DFT results

DFT-r2SCAN run on Pt6AgAuB2 in P6/mmm finished: nearest neighbours (Pt–B) = 2.14 Å, nearest neighbours (Ag–Au) = 2.76 Å
DFT-r2SCAN run on Ti5IrZn2 in I4/mmm finished: nearest neighbours (Ti–Zn) = 2.70 Å, nearest neighbours (Ti–Ir) = 2.71 Å, nearest neighbours (Ti–Ti) = 2.71 Å
DFT-r2SCAN run on SrCaRh2In4 in Amm2 finished: nearest neighbours (Rh–In) = 2.75 Å, nearest neighbours (Ca–Rh) = 2.94 Å, nearest neighbours (Sr–Rh) = 2.95 Å
r2SCAN+rVV10 run on Rb4Y3USe8 in R-3m finished: nearest neighbours (Y–Se) = 2.89 Å, nearest neighbours (U–Se) = 2.95 Å, nearest neighbours (Rb–Se) = 3.38 Å
DFT-r2SCAN run on BaZrWN4 in P21/m finished: nearest neighbours (W–N) = 1.79 Å, nearest neighbours (Zr–N) = 2.15 Å, nearest neighbours (Ba–N) = 2.57 Å
DFT-r2SCAN run on SmCo3P2 in Pmmn finished: nearest neighbours (Co–P) = 2.15 Å, nearest neighbours (Sm–P) = 2.83 Å
DFT-r2SCAN run on MnCu3Au4 in Pmma finished: nearest neighbours (Cu–Au) = 2.68 Å, nearest neighbours (Mn–Au) = 2.73 Å
DFT-r2SCAN run on In3Si23 in Pm-3n finished: nearest neighbours (Si–Si) = 2.32 Å, nearest neighbours (In–Si) = 3.43 Å
r2SCAN+rVV10 run on La4CoBi2 in I4/mmm finished: nearest neighbours (La–Co) = 2.49 Å, nearest neighbours (La–Bi) = 3.36 Å
DFT-r2SCAN run on Rb3AuH4 in Pmmn finished: nearest neighbours (Au–H) = 1.70 Å, nearest neighbours (Rb–H) = 2.89 Å
DFT-r2SCAN run on Zr5NbN6 in C2/m finished: nearest neighbours (Zr–N) = 2.26 Å, nearest neighbours (Nb–N) = 2.30 Å
r2SCAN+rVV10 run on Ag4Te2SeS5 in Amm2 finished: nearest neighbours (Te–S) = 2.38 Å, nearest neighbours (Ag–S) = 2.51 Å, nearest neighbours (Ag–Se) = 2.53 Å
DFT-r2SCAN run on CsCaHfF7 in Cmcm finished: nearest neighbours (Hf–F) = 2.02 Å, nearest neighbours (Ca–F) = 2.26 Å, nearest neighbours (Cs–F) = 3.05 Å
r2SCAN+rVV10 run on C24H34N2O10 in P-1 finished: nearest neighbours (H–O) = 1.03 Å, nearest neighbours (H–N) = 1.04 Å, nearest neighbours (C–H) = 1.08 Å, nearest neighbours (C–O) = 1.22 Å, nearest neighbours (C–N) = 1.34 Å
r2SCAN+rVV10 run on TaNi2Se2S in P2_1/m finished: nearest neighbours (Ni–S) = 2.22 Å, nearest neighbours (Ni–Se) = 2.35 Å, nearest neighbours (Ta–S) = 2.35 Å
r2SCAN+rVV10 run on KCuIrBr6 in C2 finished: nearest neighbours (Cu–Br) = 2.48 Å, nearest neighbours (Ir–Br) = 2.48 Å, nearest neighbours (K–Br) = 3.20 Å
DFT-r2SCAN run on Sc5Rh4Pt in P4/mmm finished: nearest neighbours (Sc–Rh) = 2.78 Å, nearest neighbours (Sc–Pt) = 2.81 Å
DFT-r2SCAN run on VMn2Pd9 in P4/mmm finished: nearest neighbours (Pd–Pd) = 2.72 Å, nearest neighbours (V–Pd) = 2.72 Å, nearest neighbours (Mn–Pd) = 2.73 Å
r2SCAN+rVV10 run on Sc2CF2 in R-3m finished: nearest neighbours (Sc–F) = 2.19 Å, nearest neighbours (Sc–C) = 2.27 Å
r2SCAN+rVV10 run on ZnPo (zinc polonide) in F-43m finished: nearest neighbours (Zn–Po) = 2.72 Å
r2SCAN+U+rVV10 run on Ag5MnCl8 in I-4 finished: nearest neighbours (Mn–Cl) = 2.46 Å, nearest neighbours (Ag–Cl) = 2.53 Å
DFT-r2SCAN run on Fe4Rh15Ir in P4/mmm finished: nearest neighbours (Fe–Rh) = 2.64 Å, nearest neighbours (Rh–Rh) = 2.67 Å, nearest neighbours (Rh–Ir) = 2.68 Å
DFT-r2SCAN run on CaZn5Ga2 in Immm finished: nearest neighbours (Zn–Ga) = 2.48 Å, nearest neighbours (Ca–Ga) = 3.12 Å
DFT-r2SCAN run on Nb4Ir5Zn in P4/mmm finished: nearest neighbours (Ir–Zn) = 2.64 Å, nearest neighbours (Nb–Ir) = 2.74 Å